Calculated properties

thermally activated (plasma-free) ALD of NiSi₂ on NiSi₂(111) with Si termination, half-cycles in the order Ni(CH₂CHCH₂)₂, SiH₃CH₃, doses: 10 Pa for 2 s then 100 Pa for 10 s, with 5 s purges / a mean-field microkinetic model on RPBE//rev-vdW-DF2 (worse than guessing on published processes) (remark: this model missed its lab check; growth from the precursor alone may be false; the model has no sink for the precursor's carbon, so any that stays limits growth; saturation is unsure, as dense layers rebuild the surface; unlimited, CVD-like growth from an endless supply of gas, off the film's composition) / net growth per cycle (GPC) of Ni at 400 °C: 1200 atoms/nm² / net growth per cycle (GPC) of Si at 400 °C: 0.00 atoms/nm²
thermal ALD of Ni2Si on Ni-terminated δ-Ni2Si(100) (axes b < a < c) from NiCp(NO), then SiH3Cl, doses: 10 Pa for 2 s then 100 Pa for 10 s, with 5 s purges / a mean-field microkinetic model on rev-vdW-DF2 (worse than guessing on published processes) (remark: this model missed its lab check; the precursor already loosens a ligand as it lands; the model has no sink for the precursor's carbon, so any that stays limits growth; some by-products' volatility is assumed; saturation is unsure, as dense layers rebuild the surface; no growth of Ni2Si, with solid C favoured; that may be false, as this functional puts deposition too far uphill; not yet steady) / net growth per cycle (GPC) of Ni at 200 °C: 0.00 atoms/nm² / net growth per cycle (GPC) of Si at 200 °C: 0.033 atoms/nm²
Ni(CH₂CHCH₂)₂/Si₂Cl₆/H₂ thermal ALD of NiSi (dosed in that order) on Ni/Si-terminated NiSi(111), doses: 10 Pa for 2 s then 100 Pa for 10 s then 100 Pa for 10 s, with 5 s purges / a mean-field microkinetic model on RPBE//rev-vdW-DF2 (worse than guessing on published processes) (remark: this model missed its lab check; growth from the precursor alone may be false; the model has no sink for the precursor's carbon, so any that stays limits growth; no growth of NiSi, with solid C favoured; that may be false, as this functional puts deposition too far uphill; not yet steady) / net growth per cycle (GPC) of Ni at 200 °C: 0.011 atoms/nm² / net growth per cycle (GPC) of Si at 200 °C: 0.00 atoms/nm²